Simulation summary

a-In-Ga-O (cation ratio In:Ga = 3:1), In atom (bonded to 6 O at 2.14 to 2.30 Å), non-defective cell, melt-quench realization 5
functional: HSE06 on r2SCAN geometries
remark: such values missed their lab check, which had only other elements; a learned potential made the glass; the sign means little, as η is near 1
C_Q(¹¹⁵In): 187 MHz

ZrSi2 (Cmcm), (010) surface, C49 structure, axes c < a < b, 22.3 Å slab, relaxed in the 1×1 cell, a cut that shares one atomic plane's atoms between the two sides, with Si outermost on both sides, for the Zr atom 1.36 Å below the outermost atom
functional: DFT (r2SCAN)
out-of-plane displacement Δz from the bulk site (positive outward): 0.06 Å
displacement parallel to the surface from the ideal bulk site: 0.00 Å
QTAIM atomic charge: 1.49 e
d_min(Zr-Si): 2.763 Å

amorphous In-Ga-Zn oxide (In:Ga:Zn = 2:1:3), O atom (bonded to 2 Ga and 2 Zn at 1.90 to 2.03 Å), defect-free, quenched sample 7
functional: DFT (r2SCAN)
remark: such values missed their lab check; a learned potential made the glass
oxygen-17 quadrupolar coupling C_Q: -1.09 MHz
electric-field-gradient (EFG) asymmetry η: 0.83

α-AlF3 (01-12) surface with one additional AlF3 unit on it, ligand transfer F* + HI → I* + HF, which hands I to the added Al atom (originally bonded to 5 F), surface unit cell of 1.92 nm²
functional: HSE06-D3(BJ)//r2SCAN+rVV10
remark: not checked against measurements
E_ads before reaction (negative = bound): -0.82 eV
E_rxn, isolated reactants to isolated products: 0.33 eV
E(adsorbed products) − E(separated reactants): -0.13 eV
reaction energy of the product desorption step: 0.46 eV